At the r2SCAN level, CaPdAl2Ge in I4mm, #107 shows a calculated electronic band gap of 0.00 eV.
At the r2SCAN level, gamma-TaNO (sheared by +1.5% between the [100] and [010] axes) shows a nearest-neighbor distance averaged over all atoms of 1.946 Å, a minimum first-shell coordination distance d_min of O of 1.915 Å and a longest center-to-vertex distance in the O coordination polyhedron of 1.980 Å.